DFT results

SrCu2Se2 [I4/mmm] by DFT-r2SCAN => energy above the convex hull 87 meV atom⁻¹, atomisation energy per atom 3.89 eV per atom, D_calc 6.15 g cm⁻³
CuC5O2N2H3Br [Pmc21] by r2SCAN+rVV10 => spin polarisation of the current -100 %